Simulation summary

C vacancy near the interface of SiO2 on 4H-SiC(11-20), at a depth of 3.8 Å in the 4H-SiC from interface 2, site bound to 4 Si by HISS (remark: one site in one model; a metastable level in HSE06; a nearby site is lower; a lower state of another sort isn't counted; the same calculation in HSE06 missed its lab check) -> transition level above valence band of 4H-SiC (+2/+1) 1.80 eV